Relaxed structures from a DFT study of AlH(CH3)2 adsorbed on Al/Co-terminated CoAl(110) precovered with 6.6 CH3 per nm²

They can include metastable forms and reference structures, such as a clean host or a free molecule. Learned potentials proposed many of the starting structures, and made any amorphous part.

A slab (Al33C8Co32H25), relaxed in rev-vdW-DF2 with the first 32 atoms held:
98
Lattice="9.8332 0 0 -3.2777 9.2708 0 0 0 25" pbc="T T F"
Al 0 0 6
Co 2.458 0 6
Al 4.917 0 6
Co 7.375 0 6
Co -0.819 2.318 6
Al 1.639 2.318 6
Co 4.097 2.318 6
Al 6.555 2.318 6
Al -1.639 4.635 6
Co 0.819 4.635 6
Al 3.278 4.635 6
Co 5.736 4.635 6
Co -2.458 6.953 6
Al 0 6.953 6
Co 2.458 6.953 6
Al 4.917 6.953 6
Co 0.819 1.159 8.007
Al 3.278 1.159 8.007
Co 5.736 1.159 8.007
Al 8.194 1.159 8.007
Al 0 3.477 8.007
Co 2.458 3.477 8.007
Al 4.917 3.477 8.007
Co 7.375 3.477 8.007
Co -0.819 5.794 8.007
Al 1.639 5.794 8.007
Co 4.097 5.794 8.007
Al 6.555 5.794 8.007
Al -1.639 8.112 8.007
Co 0.819 8.112 8.007
Al 3.278 8.112 8.007
Co 5.736 8.112 8.007
Al 0.013 0.009 10.046
Al 4.945 0 10.023
Co 7.383 0.005 10.033
Al 1.627 2.294 9.976
Co 4.087 2.321 9.97
Al 6.554 2.344 10.021
Co 9 2.316 9.982
Co 0.825 4.624 9.976
Al 3.268 4.626 10.021
Co 5.718 4.655 10.019
Al 8.184 4.658 10.02
Co 2.475 6.944 10.002
Al 0.02 6.952 10.04
Co -0.809 9.25 9.982
Co -2.455 6.95 10.053
Al 4.912 6.954 10.061
Al 3.323 1.118 11.946
Co 2.386 3.357 11.936
Al -0.035 3.486 11.948
Co 5.769 1.254 11.985
Al 4.868 3.464 12.029
Co 7.428 3.533 11.979
Co 4.021 5.743 12.048
Co -0.756 5.817 12.016
Al 1.629 5.758 12.029
Co 0.889 8.176 12.012
Co 0.887 1.235 12.095
Al 8.213 1.201 12.058
Al 6.506 5.812 12.133
Al -1.591 8.136 12.063
Al 3.271 8.112 12.114
Co 5.74 8.151 12.075
H 5.624 7.77 13.55
C 1.662 2.283 13.721
H 2.33 3.247 13.656
C 5.176 2.063 13.823
C 7.112 4.663 13.817
C 0.226 5.389 13.815
H 7.51 3.616 13.909
C 1.719 8.227 13.909
H 1.297 5.414 14.113
C 3.907 5.633 14.087
H 5.124 3.115 14.171
H -0.107 4.418 14.225
H 2.76 8.468 14.235
Al -3.269 9.267 14.167
H 4.273 1.611 14.264
H 2.294 1.644 14.363
H 6.043 1.658 14.364
H 0.862 2.644 14.391
H 6.158 4.685 14.358
H 7.814 5.288 14.372
H -0.246 6.181 14.413
H 1.478 7.297 14.435
H 1.128 9.022 14.375
H 3.797 4.617 14.502
H 4.81 6.08 14.527
H 3.074 6.212 14.513
H -0.981 8.013 14.826
H 8.037 1.836 14.944
C -1.887 8.396 15.32
C 8.605 0.997 15.375
H 7.867 0.297 15.806
H -2.356 7.546 15.848
H -1.553 9.107 16.096
H 9.184 1.405 16.222

A slab (Al33C8Co32H25), relaxed in rev-vdW-DF2 with the first 32 atoms held:
98
Lattice="9.8332 0 0 -3.2777 9.2708 0 0 0 25" pbc="T T F"
Al 0 0 6
Co 2.458 0 6
Al 4.917 0 6
Co 7.375 0 6
Co -0.819 2.318 6
Al 1.639 2.318 6
Co 4.097 2.318 6
Al 6.555 2.318 6
Al -1.639 4.635 6
Co 0.819 4.635 6
Al 3.278 4.635 6
Co 5.736 4.635 6
Co -2.458 6.953 6
Al 0 6.953 6
Co 2.458 6.953 6
Al 4.917 6.953 6
Co 0.819 1.159 8.007
Al 3.278 1.159 8.007
Co 5.736 1.159 8.007
Al 8.194 1.159 8.007
Al 0 3.477 8.007
Co 2.458 3.477 8.007
Al 4.917 3.477 8.007
Co 7.375 3.477 8.007
Co -0.819 5.794 8.007
Al 1.639 5.794 8.007
Co 4.097 5.794 8.007
Al 6.555 5.794 8.007
Al -1.639 8.112 8.007
Co 0.819 8.112 8.007
Al 3.278 8.112 8.007
Co 5.736 8.112 8.007
Al 0.023 0.017 10.023
Al 4.943 0.009 9.998
Al 1.62 2.309 9.974
Co 4.093 2.325 9.983
Al 6.534 2.298 10
Co 8.995 2.317 9.979
Co 0.798 4.648 10.018
Al 3.264 4.643 10.025
Co 5.727 4.643 10.019
Al 4.92 6.947 10.043
Co -2.448 6.954 10.039
Co 2.463 6.952 10.021
Co -0.804 9.263 9.978
Co 4.119 9.26 10.011
Al 8.175 4.646 10.05
Al 0.003 6.948 10.06
Co 2.373 3.396 11.934
Al 8.236 1.141 12.019
Al 3.268 1.169 11.955
Co 7.332 3.336 11.959
Al -0.085 3.474 11.968
Al 4.843 3.494 12.011
Al 1.623 5.777 12.044
Al 3.337 8.11 12.048
Al -1.599 8.168 12.019
Co 0.846 8.238 11.973
Co 5.774 8.165 12.042
Co 5.712 1.155 12.092
Co 0.867 1.257 12.083
Co 4.058 5.773 12.06
Al 6.54 5.82 12.052
Co -0.835 5.782 12.22
H 5.692 7.792 13.53
C 6.096 2.773 13.621
H 2.34 3.283 13.642
C 1.865 2.209 13.682
H 1.028 8.223 13.747
C 1.999 8.837 13.651
H 7.114 3.277 13.752
C 0.498 5.591 13.924
C 7.673 5.737 13.906
H 1.601 5.647 14.074
C 3.979 5.663 14.109
H 6.57 5.657 14.052
Al 0.008 0.047 14.161
H 2.631 1.633 14.238
H 5.386 3.446 14.152
H 2.753 8.23 14.199
H 5.074 0.414 14.317
H 6.205 1.905 14.277
H 1.081 2.41 14.437
H 0.245 4.633 14.408
H 3.579 4.714 14.506
H 8.052 4.867 14.451
H 0.115 6.407 14.547
H 3.349 6.456 14.547
H -1.914 6.65 14.455
H 4.959 5.811 14.59
H -0.849 8.4 15.016
H 8.471 2.058 15.249
H 7.495 0.575 15.269
C 8.522 0.962 15.363
C -1.807 8.765 15.42
H 1.699 0.392 16.022
H -2.183 8.01 16.133
H 8.839 0.767 16.402

A slab (Al33C8Co32H25), relaxed in rev-vdW-DF2 with the first 32 atoms held:
98
Lattice="9.8332 0 0 -3.2777 9.2708 0 0 0 25" pbc="T T F"
Al 0 0 6
Co 2.458 0 6
Al 4.917 0 6
Co 7.375 0 6
Co -0.819 2.318 6
Al 1.639 2.318 6
Co 4.097 2.318 6
Al 6.555 2.318 6
Al -1.639 4.635 6
Co 0.819 4.635 6
Al 3.278 4.635 6
Co 5.736 4.635 6
Co -2.458 6.953 6
Al 0 6.953 6
Co 2.458 6.953 6
Al 4.917 6.953 6
Co 0.819 1.159 8.007
Al 3.278 1.159 8.007
Co 5.736 1.159 8.007
Al 8.194 1.159 8.007
Al 0 3.477 8.007
Co 2.458 3.477 8.007
Al 4.917 3.477 8.007
Co 7.375 3.477 8.007
Co -0.819 5.794 8.007
Al 1.639 5.794 8.007
Co 4.097 5.794 8.007
Al 6.555 5.794 8.007
Al -1.639 8.112 8.007
Co 0.819 8.112 8.007
Al 3.278 8.112 8.007
Co 5.736 8.112 8.007
Al 0.013 0.009 10.046
Al 4.945 0 10.023
Co 7.383 0.005 10.033
Al 1.627 2.294 9.976
Co 4.087 2.321 9.97
Al 6.554 2.344 10.021
Co 9 2.317 9.982
Co 0.825 4.624 9.976
Al 3.268 4.626 10.021
Co 5.718 4.656 10.019
Al 8.184 4.659 10.02
Co 2.475 6.945 10.002
Al 0.02 6.952 10.04
Co -0.809 9.25 9.982
Co -2.455 6.95 10.053
Al 4.912 6.954 10.062
Al 3.323 1.118 11.947
Co 2.386 3.358 11.936
Al -0.036 3.487 11.949
Co 5.769 1.254 11.985
Al 4.868 3.464 12.029
Co 7.427 3.534 11.979
Co 4.021 5.742 12.047
Co -0.757 5.817 12.016
Al 1.628 5.758 12.028
Co 0.889 8.176 12.012
Co 0.886 1.236 12.094
Al 8.213 1.201 12.058
Al 6.505 5.813 12.132
Al -1.591 8.137 12.063
Al 3.271 8.112 12.115
Co 5.74 8.152 12.075
H 5.629 7.77 13.55
C 1.664 2.282 13.721
H 2.33 3.248 13.656
C 5.179 2.063 13.823
C 7.109 4.665 13.817
C 0.222 5.389 13.815
H 7.505 3.618 13.911
C 1.725 8.224 13.908
H 1.293 5.413 14.113
C 3.905 5.629 14.086
H 5.13 3.115 14.17
H -0.111 4.418 14.225
H 2.77 8.45 14.232
Al -3.269 9.269 14.167
H 4.277 1.612 14.265
H 2.298 1.644 14.362
H 6.047 1.658 14.363
H 0.864 2.642 14.392
H 6.154 4.69 14.357
H 7.811 5.29 14.373
H -0.249 6.181 14.413
H 1.473 7.298 14.434
H 1.147 9.028 14.375
H 3.81 4.612 14.501
H 4.8 6.091 14.527
H 3.063 6.194 14.512
H -0.976 8.023 14.823
H 8.065 1.862 14.949
C -1.883 8.402 15.317
C 8.603 0.999 15.373
H 7.838 0.309 15.773
H -2.349 7.549 15.845
H -1.553 9.113 16.094
H 9.174 1.374 16.241

A slab (Al33C8Co32H25), relaxed in rev-vdW-DF2 with the first 32 atoms held:
98
Lattice="9.8332 0 0 -3.2777 9.2708 0 0 0 25" pbc="T T F"
Al 0 0 6
Co 2.458 0 6
Al 4.917 0 6
Co 7.375 0 6
Co -0.819 2.318 6
Al 1.639 2.318 6
Co 4.097 2.318 6
Al 6.555 2.318 6
Al -1.639 4.635 6
Co 0.819 4.635 6
Al 3.278 4.635 6
Co 5.736 4.635 6
Co -2.458 6.953 6
Al 0 6.953 6
Co 2.458 6.953 6
Al 4.917 6.953 6
Co 0.819 1.159 8.007
Al 3.278 1.159 8.007
Co 5.736 1.159 8.007
Al 8.194 1.159 8.007
Al 0 3.477 8.007
Co 2.458 3.477 8.007
Al 4.917 3.477 8.007
Co 7.375 3.477 8.007
Co -0.819 5.794 8.007
Al 1.639 5.794 8.007
Co 4.097 5.794 8.007
Al 6.555 5.794 8.007
Al -1.639 8.112 8.007
Co 0.819 8.112 8.007
Al 3.278 8.112 8.007
Co 5.736 8.112 8.007
Co 2.453 0.011 9.995
Al 4.923 0.011 10.047
Co -0.815 2.311 9.987
Al 1.643 2.312 10.037
Co 4.124 2.305 9.999
Al 6.571 2.322 10.018
Co 0.814 4.636 10.032
Al 3.265 4.633 10.024
Al 8.19 4.634 10.012
Co 5.715 4.653 9.995
Co -2.454 6.939 9.987
Al -0.007 6.962 10.046
Co 2.423 6.963 9.989
Al 4.902 6.95 10.019
Al -3.276 9.266 10.028
Co 4.125 9.263 9.993
Co 0.8 1.129 12.036
Co 5.831 1.215 12.013
Al 0.008 3.432 12.047
Co 2.475 3.453 11.984
Al 4.921 3.485 12.038
Co 7.395 3.539 11.96
Co -0.838 5.769 12.048
Co 4.028 5.786 11.988
Al -1.655 8.097 12.024
Al 3.251 8.114 11.989
Co 5.715 8.084 11.973
Al 3.299 1.18 12.061
Al 8.203 1.179 12.099
Al 1.629 5.815 12.098
Al 6.51 5.825 12.054
Co 0.793 8.156 12.063
H -1.122 6.325 13.446
C 3.271 2.841 13.807
C 6.597 1.057 13.938
C 3.277 6.072 13.888
C 6.171 7.501 13.881
C 0.597 1.215 14.052
C 0.593 8.355 14.087
H 3.216 1.818 14.233
H 4.224 3.237 14.211
Al -1.472 4.567 14.171
H 7.581 1.408 14.312
H 2.466 3.398 14.311
H 2.289 5.738 14.268
H 6.055 6.473 14.265
H 3.406 7.078 14.322
H -2.73 7.878 14.333
H 5.34 8.065 14.338
H 6.472 0.045 14.361
H 5.885 1.725 14.445
H 3.996 5.408 14.391
H 1.435 0.626 14.465
H 9.519 0.769 14.476
H 0.684 2.227 14.465
H 1.106 7.494 14.542
H -0.442 8.309 14.469
H 1.049 9.263 14.506
H 5.752 4.464 14.953
H 1.044 4.362 15.159
C 6.766 4.426 15.373
C 0.007 4.468 15.506
H 6.868 3.461 15.898
H -0.044 5.432 16.049
H 6.842 5.213 16.144
H -0.182 3.675 16.248

A slab (Al33C8Co32H25), relaxed in rev-vdW-DF2 with the first 32 atoms held:
98
Lattice="9.8332 0 0 -3.2777 9.2708 0 0 0 25" pbc="T T F"
Al 0 0 6
Co 2.458 0 6
Al 4.917 0 6
Co 7.375 0 6
Co -0.819 2.318 6
Al 1.639 2.318 6
Co 4.097 2.318 6
Al 6.555 2.318 6
Al -1.639 4.635 6
Co 0.819 4.635 6
Al 3.278 4.635 6
Co 5.736 4.635 6
Co -2.458 6.953 6
Al 0 6.953 6
Co 2.458 6.953 6
Al 4.917 6.953 6
Co 0.819 1.159 8.007
Al 3.278 1.159 8.007
Co 5.736 1.159 8.007
Al 8.194 1.159 8.007
Al 0 3.477 8.007
Co 2.458 3.477 8.007
Al 4.917 3.477 8.007
Co 7.375 3.477 8.007
Co -0.819 5.794 8.007
Al 1.639 5.794 8.007
Co 4.097 5.794 8.007
Al 6.555 5.794 8.007
Al -1.639 8.112 8.007
Co 0.819 8.112 8.007
Al 3.278 8.112 8.007
Co 5.736 8.112 8.007
Al 4.914 0 10.018
Co 7.369 0.005 9.996
Co -0.812 2.317 10.03
Co 4.099 2.321 9.997
Al 6.567 2.307 10.046
Co 0.805 4.645 9.992
Al 3.281 4.63 9.975
Co 5.76 4.615 9.995
Al 8.194 4.631 10.035
Co 2.467 6.944 9.967
Al 4.911 6.947 10.016
Al -0.013 6.96 10.008
Co 7.354 6.97 9.985
Co -0.813 9.268 10.025
Al -0.002 0.004 10.086
Al 1.647 2.322 10.063
Co 4.046 5.734 11.925
Co 5.702 1.115 11.998
Al 4.973 3.455 12.014
Co 2.508 3.603 11.977
Co -0.846 5.83 11.973
Al 6.554 5.793 12.005
Al 1.594 5.856 11.993
Co 0.808 8.092 11.961
Al 3.246 8.079 12.008
Al 8.199 1.108 12.057
Co 0.877 1.19 12.139
Al 3.301 1.19 12.074
Co 7.441 3.448 12.109
Al 0.058 3.504 12.051
Co 5.64 8.025 12.07
Al -1.69 8.098 12.069
H 6.854 3.862 13.486
C 3.756 4.383 13.584
H 3.782 5.476 13.85
C -1.48 6.488 13.823
C 1.513 7.419 13.816
C 4.819 1.325 13.864
H 2.772 4.011 13.97
C 1.241 1.086 14.146
C 5.464 7.734 14.081
H 3.755 1.418 14.181
H 4.519 3.916 14.235
H 1.478 6.371 14.188
H -1.518 7.53 14.21
H 2.465 7.802 14.234
H 5.305 2.183 14.347
H -0.602 6.044 14.303
H 7.466 6.016 14.275
H 5.173 0.43 14.381
Al 8.276 2.911 14.361
H 5.494 6.696 14.448
H 0.702 7.937 14.352
H 1.905 0.276 14.498
H 4.533 8.16 14.486
H 0.272 0.9 14.635
H 1.646 2.022 14.555
H 6.287 8.278 14.565
H 0.592 4.451 14.909
H 7.051 0.694 15.241
C -0.21 3.915 15.438
C 7.552 1.581 15.642
H 0.265 3.18 16.108
H -0.73 4.644 16.084
H 8.383 1.245 16.283
H 6.831 2.092 16.306

A slab (Al33C8Co32H25), relaxed in rev-vdW-DF2 with the first 32 atoms held:
98
Lattice="9.8332 0 0 -3.2777 9.2708 0 0 0 25" pbc="T T F"
Al 0 0 6
Co 2.458 0 6
Al 4.917 0 6
Co 7.375 0 6
Co -0.819 2.318 6
Al 1.639 2.318 6
Co 4.097 2.318 6
Al 6.555 2.318 6
Al -1.639 4.635 6
Co 0.819 4.635 6
Al 3.278 4.635 6
Co 5.736 4.635 6
Co -2.458 6.953 6
Al 0 6.953 6
Co 2.458 6.953 6
Al 4.917 6.953 6
Co 0.819 1.159 8.007
Al 3.278 1.159 8.007
Co 5.736 1.159 8.007
Al 8.194 1.159 8.007
Al 0 3.477 8.007
Co 2.458 3.477 8.007
Al 4.917 3.477 8.007
Co 7.375 3.477 8.007
Co -0.819 5.794 8.007
Al 1.639 5.794 8.007
Co 4.097 5.794 8.007
Al 6.555 5.794 8.007
Al -1.639 8.112 8.007
Co 0.819 8.112 8.007
Al 3.278 8.112 8.007
Co 5.736 8.112 8.007
Co 2.478 0.003 9.999
Co 7.393 0.004 10.001
Co -0.815 2.31 9.995
Al 1.638 2.316 9.982
Co 4.102 2.313 9.994
Al 6.555 2.315 9.983
Co 0.801 4.636 9.988
Al 3.254 4.638 10.027
Co 5.718 4.635 9.988
Al 8.17 4.637 10.027
Co 2.448 6.964 10.011
Co 7.364 6.962 10.008
Al 0.016 0.009 10.05
Al 4.933 0.008 10.052
Al -0.013 6.956 10.063
Al 4.904 6.958 10.063
Co 2.315 3.448 11.944
Co 7.234 3.443 11.942
Al 3.331 1.16 12.041
Co 0.866 1.289 11.987
Co 5.778 1.29 11.988
Al -0.116 3.549 12.038
Al 4.802 3.553 12.042
Co -0.924 5.774 12.037
Al 1.571 5.787 12.033
Co 3.997 5.778 12.035
Al 6.484 5.787 12.037
Al -1.637 8.145 12.042
Al 8.25 1.154 12.056
Co 0.834 8.131 12.082
Al 3.286 8.146 12.053
Co 5.757 8.139 12.083
C 2.092 2.049 13.608
C 7.003 2.047 13.607
H 2.148 3.142 13.884
H 7.045 3.132 13.903
C -0.393 5.04 13.917
C 4.547 5.043 13.907
H 1.117 1.69 14.022
H 6.013 1.683 13.987
C 0.516 8.331 14.094
C 5.467 8.375 14.088
H 7.762 1.542 14.237
H 2.873 1.561 14.225
H 4.52 3.982 14.25
H -0.489 3.987 14.262
H 0.572 5.374 14.34
H 5.483 5.442 14.339
H 3.711 5.518 14.445
H -0.506 8.568 14.438
H -1.193 5.575 14.456
H 0.79 7.34 14.481
H 5.907 7.469 14.533
H 4.428 8.425 14.463
H 1.217 9.103 14.454
H 6.008 9.232 14.519
H 3.187 7.285 16.101
H 5.655 1.264 16.378
H 3.931 1.719 16.413
H 1.969 6.025 16.434
C 2.321 7.027 16.734
Al 0.901 8.396 16.655
C 4.68 1.03 16.838
H -0.614 7.975 16.979
H 2.709 6.927 17.762
H 4.769 1.295 17.906

A slab (Al33C8Co32H25), relaxed in rev-vdW-DF2 with the first 32 atoms held:
98
Lattice="9.8332 0 0 -3.2777 9.2708 0 0 0 27.5" pbc="T T F"
Al 0 0 6
Co 2.458 0 6
Al 4.917 0 6
Co 7.375 0 6
Co -0.819 2.318 6
Al 1.639 2.318 6
Co 4.097 2.318 6
Al 6.555 2.318 6
Al -1.639 4.635 6
Co 0.819 4.635 6
Al 3.278 4.635 6
Co 5.736 4.635 6
Co -2.458 6.953 6
Al 0 6.953 6
Co 2.458 6.953 6
Al 4.917 6.953 6
Co 0.819 1.159 8.007
Al 3.278 1.159 8.007
Co 5.736 1.159 8.007
Al 8.194 1.159 8.007
Al 0 3.477 8.007
Co 2.458 3.477 8.007
Al 4.917 3.477 8.007
Co 7.375 3.477 8.007
Co -0.819 5.794 8.007
Al 1.639 5.794 8.007
Co 4.097 5.794 8.007
Al 6.555 5.794 8.007
Al -1.639 8.112 8.007
Co 0.819 8.112 8.007
Al 3.278 8.112 8.007
Co 5.736 8.112 8.007
Al 4.909 0.003 9.995
Co -0.818 2.312 9.977
Al 1.659 2.323 10.03
Co 4.099 2.325 10
Al 6.564 2.305 10.034
Al -1.628 4.628 9.982
Co 0.831 4.64 10.002
Co 5.743 4.628 9.985
Al 3.296 4.651 10.019
Co 2.444 6.944 9.999
Al 4.923 6.938 9.994
Co -2.445 6.97 10.041
Al -3.268 9.261 10.049
Co 4.096 9.263 9.981
Al -0.012 6.957 10.089
Co -0.841 9.264 10.06
Co 5.759 1.045 11.996
Al 8.204 1.136 12.013
Co 0.865 1.16 12
Al 3.294 1.192 12.044
Al 0.111 3.366 12.022
Al 5.03 3.427 12.034
Co 7.495 3.476 11.968
Co 2.623 3.569 11.994
Co -0.79 5.596 11.982
Al 6.614 5.745 12.002
Co 4.21 5.796 12.012
Co 5.74 8.008 11.969
Co 0.958 8.149 11.99
Al 3.329 8.051 11.988
Al 1.633 5.787 12.104
Al -1.581 8.053 12.406
C 4.527 0.313 13.622
C 7.789 4.871 13.618
C 4.592 7.327 13.639
C 2.516 4.578 13.833
H 5.547 7.93 13.807
C 0.378 1.842 13.909
H 7.716 3.796 13.938
H 1.185 8.502 13.931
H 5.525 0.679 13.98
H -1.04 5.231 13.963
H 3.781 0.845 14.244
H 0.101 2.879 14.213
H 2.347 3.541 14.177
H 7.045 5.416 14.233
H 4.755 6.394 14.203
H 3.81 7.88 14.204
H 3.438 4.921 14.316
H 1.688 5.176 14.278
H -0.408 1.217 14.368
H 1.315 1.645 14.449
C -1.538 8.004 14.464
H -0.764 7.305 14.818
H -2.503 7.695 14.897
H -1.306 8.998 14.874
H 4.431 2.559 16.009
H 2.944 1.72 16.454
C 3.754 2.354 16.858
H 3.305 3.31 17.165
H 5.395 0.011 17.95
Al 4.715 1.42 18.293
C 4.912 2.169 20.094
H 5.895 2.665 20.177
H 4.154 2.928 20.336
H 4.892 1.397 20.878

A slab (Al32C6Co32H18), relaxed in rev-vdW-DF2 with the first 32 atoms held:
88
Lattice="9.8332 0 0 -3.2777 9.2708 0 0 0 25" pbc="T T F"
Al 0 0 6
Co 2.458 0 6
Al 4.917 0 6
Co 7.375 0 6
Co -0.819 2.318 6
Al 1.639 2.318 6
Co 4.097 2.318 6
Al 6.555 2.318 6
Al -1.639 4.635 6
Co 0.819 4.635 6
Al 3.278 4.635 6
Co 5.736 4.635 6
Co -2.458 6.953 6
Al 0 6.953 6
Co 2.458 6.953 6
Al 4.917 6.953 6
Co 0.819 1.159 8.007
Al 3.278 1.159 8.007
Co 5.736 1.159 8.007
Al 8.194 1.159 8.007
Al 0 3.477 8.007
Co 2.458 3.477 8.007
Al 4.917 3.477 8.007
Co 7.375 3.477 8.007
Co -0.819 5.794 8.007
Al 1.639 5.794 8.007
Co 4.097 5.794 8.007
Al 6.555 5.794 8.007
Al -1.639 8.112 8.007
Co 0.819 8.112 8.007
Al 3.278 8.112 8.007
Co 5.736 8.112 8.007
Al 0.013 0.015 10.026
Co 7.386 0 9.995
Al 1.637 2.313 10.001
Co 4.112 2.306 10.012
Al 6.546 2.314 10.026
Co 8.995 2.333 10.002
Co 0.821 4.626 9.992
Co 5.707 4.649 9.989
Al 8.174 4.64 10.03
Co -2.442 6.948 9.995
Al -0.011 6.946 10.036
Co 2.448 6.965 9.998
Al 4.911 6.961 10.022
Co -0.818 9.27 9.99
Al 1.642 9.264 10.034
Al 3.27 4.638 10.052
Co 5.76 8.126 11.928
Al 3.298 1.113 12.037
Co 5.737 1.146 11.999
Co 0.85 1.265 12.019
Co 2.386 3.415 11.991
Al -0.08 3.541 12.041
Co 7.29 3.46 12
Co -0.86 5.775 12.012
Al 1.633 5.772 12.018
Al 6.526 5.796 12.033
Co 0.773 8.075 12.023
Al 8.22 1.157 12.064
Al 4.886 3.516 12.058
Co 4.084 5.88 12.074
Al -1.65 8.149 12.084
Al 3.262 8.158 12.065
C 2.031 2.045 13.634
H 2.228 3.166 13.805
C 6.388 0.507 13.868
C 6.584 3.72 13.916
C -0.275 5.032 13.874
C 0.305 8.181 14.008
C 4.143 6.05 14.111
H 2.812 1.538 14.233
H 1.08 1.845 14.168
H -0.363 3.984 14.238
H 7.355 0.87 14.269
H 5.614 3.336 14.295
H 6.674 4.732 14.347
H 0.681 5.391 14.297
H 3.029 8.744 14.264
H 5.592 1.067 14.388
H 7.342 3.083 14.398
H -1.089 5.565 14.39
H 0.975 7.423 14.447
H -0.704 7.932 14.388
H 3.223 6.512 14.511
H 4.985 6.649 14.499
H 0.578 9.142 14.466
H 4.205 5.048 14.561
